With r2SCAN, we obtain for Y12Ni6In [Im-3] a magnetisation of 0.048 T and a spin polarisation at Fermi level of -6 %.
Calculations on BaCu2GaSe4 [I-42m] with r2SCAN yield a magnetisation of 0.014 T and a spin polarisation at Fermi level of 5 %.
Calculations on Nb5CrRu4 [P4/mmm] with r2SCAN yield a magnetisation of 0.039 T and a spin polarisation at Fermi level of -13 %.
Calculations on Rb2NpF6 [P-31m] with r2SCAN yield a magnetisation of 0.18 T.
Calculations on TiCuAl [Imma] with r2SCAN yield a magnetisation of 0.35 T and a spin polarisation at Fermi level of 15 %.
With r2SCAN, we obtain for ThCuSi [P-6m2] a magnetisation of 0.11 T and a spin polarisation at Fermi level of -34 %.
Calculations on ScZr2Fe9 [R-3m] with r2SCAN yield a magnetisation of 1.23 T and a spin polarisation at Fermi level of -32 %.
Calculations on FeNi5Pt2 [I4/mmm] with r2SCAN yield a magnetisation of 0.89 T and a spin polarisation at Fermi level of -50 %.
Calculations on Ga2Al3O8 [C2/m] with r2SCAN yield a magnetisation of 0.092 T and a spin polarisation at Fermi level of -100 %.
Calculations on Ni4PdPt3 [P4mm] with r2SCAN yield a magnetisation of 0.53 T and a spin polarisation at Fermi level of -61 %.
Calculations on Y8Cu7MgO20 [P1] with r²SCAN+U yield a magnetisation of 0.025 T.
With r2SCAN, we obtain for Sc2CrCo5B2 [P4/mbm] a magnetisation of 0.060 T and a spin polarisation at Fermi level of 57 %.
Calculations on K2CrU2Se6 [C2/m] with r²SCAN+rVV10 yield a magnetisation of 0.28 T.
With r2SCAN, we obtain for PbPaWO6 [P-31c] a magnetisation of 0.083 T.
Calculations on Co10B3Sb [Fm-3m] with r2SCAN yield a magnetisation of 0.87 T and a spin polarisation at Fermi level of -43 %.
With r2SCAN, we obtain for La8Pd4O21 [P6_3cm] a magnetisation of 0.051 T and a spin polarisation at Fermi level of -90 %.